DFT results

| formula | case | theory | remark | ¹⁷O quadrupole coupling constant (C_Q) [MHz] |
|---|---|---|---|---|
| amorphous In-Zn-O with In:Zn = 1:1 | O atom (bonded to 1 In and 3 Zn; 3.19 Å from the defect) at an O vacancy holding one H (charge +1; as H on metal; the missing O was bonded to 1 In and 3 Zn; nearest metals Zn at 1.9 Å, Zn at 2.0 Å, Zn at 2.1 Å, Zn at 2.7 Å and In at 3.0 Å) | LAK on r2SCAN geometries | such values missed their lab check; a learned potential made the glass; includes a lasting rearrangement of the glass | -1.60 |